| Compound | Symmetry | System | Method | S at carrier concentration 1e+18 cm⁻³ and T = 300 K [μV K⁻¹] | S at carrier concentration 1e+19 cm⁻³ and T = 300 K [μV K⁻¹] | S at carrier concentration 1e+20 cm⁻³ and T = 300 K [μV K⁻¹] | S at carrier concentration 1e+21 cm⁻³ and T = 300 K [μV K⁻¹] |
|---|---|---|---|---|---|---|---|
| AlGa2Te3 | C2/m | conduction electrons | r2SCAN + spin-orbit coupling | -536 | -339 | -160 | -49 |